freestanding HfO2 membrane with (001) faces and 4 cation layers, derived from the polar oIII polymorph (Pca2_1), polar axis ∥ c, double-sided H2O adsorption at 2 per 26 Å² per face by r²SCAN+rVV10 (remark: not checked against measurements; it may have no barrier to the lower form; sensitive to the arrangement of H; only metastable) -> vacuum level at the polarization's positive face minus that at its negative face -0.72 eV